Calculated properties

Calculations on NiPtCl$_{6}$ (R-3) with BLYP yield a net magnetization of 0.25 μ_B/atom. With r2SCAN meta-GGA, we obtain for DyYTi$_{4}$Co$_{4}$ (Cmmm) a net magnetization of 0.16 μ_B/atom.